[optB88-vdW//rev-vdW-DF2] the reaction O2* → 2 O* on Al-terminated RuAl(100) (remark: the same calculation in rev-vdW-DF2 missed its lab check; it probably has a faster way to split; the saddle is mainly another motion than the bond's breaking): activation barrier from the adsorbed reactant = 0.05 eV, energy of the transition state relative to the gas-phase reactant = -3.55 eV
[ωB97M-V/C-PCM//B3LYP-D4] H2SO4-promoted Si–N hydrolysis of the silicon nitride model cluster Si(NHSiH3)2F-NHSiH3 in water, associative route in 1 M pre-associated etchant with 3 extra explicit solvent waters (remark: this method missed its lab check; ωB97M-V's Si-N barriers are far below those from measured etch rates): Gibbs energy barrier at 25 °C (largest rise from the reactants or any minimum reached first, even off the path) = 95.7 kJ/mol, log10 of the Eyring rate per bond in s⁻¹ (25 °C, 1 mol/L of preassociated etchant) = -4.0
[r²SCAN on r²SCAN+rVV10 geometries] bare (111)-oriented rhodium surface, Cl atom (in AlCl2; bonded to Al, and to Rh of the surface) of reacted AlCl3 (split into AlCl2 (on Rh) and Cl (on Rh)), coverage 1.01 × 10¹⁴ cm⁻² (remark: other products may be lower): Bader charge of Cl (ground state) = -0.67 e, Bader charge of Cl (with the core hole, counting its charge) = -0.09 e, adsorbate's gain of Bader electrons with the core hole (which overstates the charge transfer) = 0.56
[CCSD(T)//ωB97X-D3(BJ)] gas-phase ion-pair formation e⁻ + V(vinyl)Cl3 → V(vinyl)Cl2⁺ + Cl⁻ + e⁻ (remark: not checked against measurements; some of this molecule's thresholds have a large triples correction; a ground state's spin is unsure): thermochemical threshold energy at 0 K = 7.95 eV
[r²SCAN+rVV10] (101)-oriented anatase-phase TiO2 with HBr adsorbed on its previously bare surface at an areal density of 0.9 nm⁻², lateral cell area of 1.16 nm² (remark: from a provisional projection): mean ICOHP of the intact back bonds to Ti before the modification (surface O bonded to 1 H of the added atoms) = -5.92 eV, mean ICOHP of the intact back bonds to Ti after the modification (surface O bonded to 1 H of the added atoms) = -3.67 eV
[RPBE//rev-vdW-DF2] the reaction HCOOH* + I* → HCOO* + HI* on Mo(110) (remark: not checked against measurements): reaction energy (each species adsorbed separately) = 1.31 eV
[transition-state theory on PBE0-D3(BJ)] gas-phase reaction Te(OEt)2 + NH3 → Te(NH2)(OEt) + EtOH (remark: not checked against measurements; the barrier from the reactants' complex may be much higher): log10 of the rate per molecule in s⁻¹ under 100 Pa of the co-reactant (200 °C) = -4.9, log10 of the rate per molecule in s⁻¹ under 100 Pa of the co-reactant (300 °C) = -3.6, log10 of the rate per molecule in s⁻¹ under 100 Pa of the co-reactant (400 °C) = -2.7
[ωB97M-V/C-PCM//B3LYP-D4] oxidative attack of aqueous H2O2 on the Ge–Si bond of the Ge(OSiH3)3-SiH3 cluster used to model SiGe below its native oxide, with 3 extra water molecules treated explicitly, 1 mol L⁻¹ etchant, oxidation via a multistep mechanism (remark: this method missed its lab check; ωB97M-V's barriers for Ge and SiGe are far above those from measured etch rates): Gibbs energy barrier at 25 °C (largest rise from the reactants or any minimum reached first) = 87.5 kJ/mol, log10 of the Eyring rate per bond in s⁻¹ (25 °C, 1 mol/L of etchant) = -2.5
[r2SCAN] near-interfacial H_i defect in an a-HfO2/a-SiO2 stack, on the a-SiO2 side, 0.7 Å from interface 2, bonds: 1 O at charge +1, 1 Hf at charge -1 (remark: one site in one model; the H stays a proton, with its electrons on the stack's own atoms; its depth differs with its charge; the same calculation in HSE06 missed its lab check): effective correlation energy U (charge 0) = -2.99 eV
[RPBE//rev-vdW-DF2] Cp adsorbed on Ir(211) (remark: the same calculation in rev-vdW-DF2 missed its lab check): formation energy (against CH4(g) and H2(g)) = 4.92 eV
[RPBE//r²SCAN+rVV10] Ru (0001), bare, reaction triazole → C2H2N3* + H* (by N-H scission; triazole = 1,2,4-triazole), lateral cell area: 1.01 nm² (remark: not checked against measurements): reaction energy (from the separated reactants to the adsorbed products) = -1.14 eV
[PBEsol (partly with r²SCAN force constants) + T-matrix and Boltzmann transport] ZnInGaO4 (zinc indium gallium oxide) [R3m], Pt_Zn center, ordered structure, charge state +2, 2 unpaired electrons, free-carrier scattering neglected, defect concentration 1 × 10²⁰ cm⁻³ (remark: the same calculation in r2SCAN missed its lab check on dopants that give free carriers; the defect's scattering is probably a little low; leaves out scattering by the defect's spin or reorientation; the real, disordered material conducts heat much less well): lattice thermal conductivity at 300 K (perpendicular to c) = 15.3 W/(m K), lattice thermal conductivity at 300 K (along c) = 12.1 W/(m K)
[HSE06 on r²SCAN+rVV10 geometries] 180°-twisted heterobilayer of PtSe2 atop SnS2 with the stacking sequence AbC BaC, sites labeled bottom to top, uppercase for anions and lowercase for cations, strained to the same lattice parameter (remark: not checked against measurements): calculated band gap = 0.94 eV
[r²SCAN+rVV10] am-HfO2 with a surface OH concentration of 6.7 per nm², Ti atom (bonded to 4 Cl, and to O of the surface) of intact adsorbed TiCl4, coverage 0.84 × 10¹⁴ cm⁻² (remark: one small patch, and a learned potential made the glass; a bond of the surface opens): shortest bond length Ti-Cl = 2.19 Å, longest bond length Ti-Cl = 2.49 Å, bond length Ti-O (to the surface) = 1.71 Å, height above the adsorbate-free surface's top heavy atom = 0.7 Å
[r²SCAN ΔSCF on r²SCAN+rVV10 geometries] dried amorphous SiO2, with strained, exposed Si and 1.4 free OH per nm², C atom (in C9H24N3Zr; bonded to 3 H and N; C-N 1.44 Å; one of 2 alike) of reacted Zr(NEtMe)4 (split into C9H24N3Zr (on O and Si) and C3H8N (on Si)), coverage 0.69 per nm² (remark: not checked against measurements; one small patch, and a learned potential made the glass; the surface is metastable, as it has a lower form; other products may be lower): core-level C 1s binding-energy shift (relative to C bonded to 3 H and N in gaseous Zr(NEtMe)4) = 0.16 eV, initial-state part of the C 1s shift (relative to C bonded to 3 H and N in gaseous Zr(NEtMe)4) = 0.65 eV, final-state (screening) part of the C 1s shift (relative to C bonded to 3 H and N in gaseous Zr(NEtMe)4) = -0.49 eV
[r²SCAN ΔSCF on r²SCAN+rVV10 geometries] bare (111)-oriented copper surface, Hf atom (bonded to 4 I, and to 4 Cu of the surface) of intact adsorbed HfI4, coverage 1.14 × 10¹⁴ cm⁻² (remark: not checked against measurements; less sure for a transition metal in a compound): core-level Hf 4f7/2 binding-energy shift (relative to Hf bonded to 4 I in gaseous HfI4, after adding the adsorbate-free surface's work function) = -2.61 eV, initial-state part of the Hf 4f7/2 shift (relative to Hf bonded to 4 I in gaseous HfI4, after adding the adsorbate-free surface's work function) = -0.05 eV, final-state (screening) part of the Hf 4f7/2 shift (relative to Hf bonded to 4 I in gaseous HfI4, after adding the adsorbate-free surface's work function) = -2.56 eV
[r²SCAN+rVV10] 2×1-reconstructed Si(001), otherwise H-terminated, reaction SiHCl3(g) → SiHCl2* + Cl* (dissociative adsorption) at neighbouring atoms of two dimers in one row (bare Ge and bare Ge), 2.36 nm² slab cell (remark: not checked against measurements): adsorption energy before reaction (negative if bound) = -0.40 eV, reaction energy (from the separated reactants to the product) = -1.92 eV
[harmonic transition-state theory on rev-vdW-DF2] reaction cyclo[CH(SiCl)CHCHCHCH]* → cyclo[CH(Si)CHCHCHCH]* + Cl* on Ni/Si-terminated NiSi(010) (axes b < a < c) (remark: this method missed its lab check on barriers): log10 of the forward rate constant in s⁻¹ (200 °C) = 8.2, log10 of the forward rate constant in s⁻¹ (300 °C) = 8.9, log10 of the forward rate constant in s⁻¹ (400 °C) = 9.5
[PBEsol on r²SCAN+rVV10 geometries] slab model of the orthorhombic Pca21 Hf0.5Zr0.5O2 (100) surface (free-standing, 6 cation layers), clean slab, biaxial strain of +3%, polar axis along c, alternating Hf/Zr layers (remark: not checked against measurements; it may have no barrier to the lower form; only metastable): surface energy (mean of both faces, relative to the equally strained crystal) = 1.68 J/m², energy relative to the bulk monoclinic (P21/c) phase without strain = 613.6 meV per cation, vacuum level at the polarization's positive face minus that at its negative face = 0.43 eV
[r²SCAN+rVV10] C at the coincidence interface of Ir(111) with two sheets of graphene, substituting for Ir 0.8 Å from the interface plane, one solute atom per 0.83 nm², matched at 13:16 surface cells, rotated by 13.9°, graphene strained by -0.5% and -0.5% (remark: not checked against measurements; an idealized interface, with no sites tried inside the graphene; the solute relaxes over 1 Å off that site): segregation energy from an interstitial site in bulk Ir (negative if bound) = -0.40 eV
[optB86b-vdW on r²SCAN geometries] intermetallic NiAl [Pm-3m], Ti diffusing by the vacancy mechanism, substitutional on the Al site, paired with V_Al (remark: the same calculation in r2SCAN missed its lab check; an upper bound): activation energy of diffusion at a fixed vacancy concentration = 1.69 eV
[optB88-vdW//rev-vdW-DF2] reaction 7 TiSi(s) + SiH3N(CH3)2(g) → 4 TiSi2(s) + 2 TiC(s) + TiN(s) + 9/2 H2(g) (remark: not checked against measurements): electronic reaction energy = -2.13 eV, reaction free energy with each gas at 1 bar (200 °C) = -4.67 eV, reaction free energy with each gas at 1 bar (300 °C) = -5.04 eV, reaction free energy with each gas at 1 bar (400 °C) = -5.42 eV
[rev-vdW-DF2] the reaction C2H2* → CHC* + H* on Si-terminated TaSi2(10-12) (remark: not checked against measurements): reaction energy (each species adsorbed separately) = -0.10 eV
[PBEsol] antipolar Pbca phase of ZrO2 with Ba substituted on 9.38% of the cation sites and 4.69% of the O sites vacant for charge compensation, relaxed lattice parameters and positions (zero stress), one Zr29Ba3O61 SQS, no configurational averaging (remark: not checked against measurements): shortest edge of the pseudocubic cell = 5.060 Å, middle edge of the pseudocubic cell = 5.183 Å, longest edge of the pseudocubic cell = 5.281 Å
[rev-vdW-DF2] pseudomorphic rhenium on vanadium (110) (remark: the same calculation in r2SCAN+rVV10 missed its lab check on wetting): energy per atom to add monolayer 1 from the unstrained bulk metal (negative if it wets) = -0.20 eV, energy per atom to add monolayer 2 from the unstrained bulk metal = 0.52 eV, energy per atom to add monolayer 3 from the unstrained bulk metal = 0.32 eV, change in surface energy from the first monolayer, against the bulk metal = -0.50 J/m², binding energy per atom of the first monolayer against free atoms (positive if bound) = 8.28 eV, energy per atom to bury the first monolayer under the substrate's top layer = -0.14 eV
[ωB97X-D3(BJ)] gaseous GeOBr2, name: dibromooxogermanium: Hirshfeld charge on the Ge atom = 0.50 e, Hirshfeld charge on the O atom = -0.42 e, Hirshfeld charge on each Br atom = -0.04 e
[RPBE] pseudomorphic rhodium on silver (110) (remark: the same calculation in r2SCAN+rVV10 missed its lab check on wetting): energy per atom to add monolayer 1 from the unstrained bulk metal (negative if it wets) = 1.48 eV, energy per atom to add monolayer 2 from the unstrained bulk metal = 0.19 eV, energy per atom to add monolayer 3 from the unstrained bulk metal = 0.40 eV, change in surface energy from the first monolayer, against the bulk metal = 1.89 J/m², binding energy per atom of the first monolayer against free atoms (positive if bound) = 3.51 eV, energy per atom to bury the first monolayer under the substrate's top layer = -0.49 eV
[r²SCAN+rVV10] Si-doped m-HfO2 (P21/c), 3.12 cat% Si, relaxed lattice parameters and positions (zero stress), one Hf31SiO64 SQS, no configurational averaging: effective coordination number of Si = 4.9, mean bond length of Si = 1.793 Å, effective coordination number of Hf = 6.6, mean bond length of Hf = 2.120 Å, effective coordination number of O = 3.3, mean bond length of O = 2.104 Å
[PBE0-D3(BJ)//ωB97X-D3(BJ)] the gas-phase dissociative ionization e⁻ + BiBr2 → BiBr + Br⁺ + 2 e⁻ (remark: not checked against measurements): thermochemical threshold energy at 0 K = 14.08 eV
[HSE06 on r²SCAN+rVV10 geometries] layered hexagonal (held flat) AlN with Mg on 25% of the cation sites and Mo on 8.33% of the cation sites, stress-free, one quasi-random Al32Mg12Mo4N48 cell (remark: this method missed its lab check; a structure wasn't relaxed in its final electronic state; a structure has almost no gap, so the k-mesh may be too coarse): calculated band gap (counting any defect levels) = 0.49 eV
[r2SCAN] non-crystalline In-Ga oxide of metal composition In:Ga = 1:1, In atom (bonded to 6 O; to 5 O without the defect; 3.83 Å from the defect) at an O vacancy holding one H (charge -1; as H on metal; the missing O was bonded to 2 In and 1 Ga; nearest metals In at 1.8 Å, In at 2.1 Å, Ga at 2.1 Å, In at 3.7 Å and Ga at 3.7 Å) (remark: such values missed their lab check, which had only other elements; a learned potential made the glass; metals trap two of the electrons, and in HSE06 such forms are almost never as stable as charge +1): quadrupole coupling C_Q of ¹¹⁵In = -111 MHz, field-gradient asymmetry η = 0.65
[CCSD(T)//ωB97X-D3(BJ)] the gas-phase dissociation ScCl3(CO) → ScCl2(CO) + Cl (remark: not checked against measurements): bond dissociation energy at 0 K = 5.09 eV